DFT results

## rock-salt sodium chloride
revPBE+D3 results
static dielectric constant κ: 5
experimental value: static permittivity = 5.9 (halite, 100 Hz to 10 MHz)

## rock-salt CaO (Fm-3m)
PBEsol results
static dielectric constant κ: 16
experimental value: static permittivity = 12 (NaCl type)